According to TASK, interstitial O near the interface of amorphous La2O3 on amorphous SiO2 (4.4 Å into the amorphous La2O3 from interface 1, bonded to 2 La + 1 Si at charge +2, bonded to 2 La + 1 Si at charge -2) (remark: one site in one model; a metastable level in HSE06; includes a wider rearrangement of the stack; the defect moves or rebonds away from this site; the same calculation in HSE06 missed its lab check) has a (0/-1) charge transition level above the a-La2O3 VBM of 1.44 eV.